Simulation summary

PBE run on NbN on nitride planes Al·Al·Al·Al·Al·Al·Al·Al·Al·Al·Al on GaN at +0% strain, In in channel plane 3 (remark: planes in order from the GaN) finished: sheet density = 31.0 10¹²/cm², mean barrier height = 1.59 eV, least buckling of a nitride plane = 0.57 Å, depth of the electron gas = 5.76 Å, subband splitting = 0.975 eV
LDA run on GaN channel strained by −2.4% with In in its plane 3, covered by nine aluminum nitride planes and then TiN (remark: planes in order from the GaN) finished: sheet density = 15.8 10¹²/cm², mean barrier height = 2.16 eV, least buckling of a nitride plane = 0.59 Å, depth of the electron gas = 5.64 Å, subband splitting = 1.20 eV
PBE run on TiC-gated GaN with a 10-monolayer nitride barrier (layer sequence 8×Al, 2×Ga) and In in channel monolayer 5 at strain ε = +0.5% (remark: planes in order from the GaN) finished: sheet density = 5.36 10¹²/cm², least buckling of a nitride plane = 0.58 Å, depth of the electron gas = 10.2 Å, subband splitting = 0.902 eV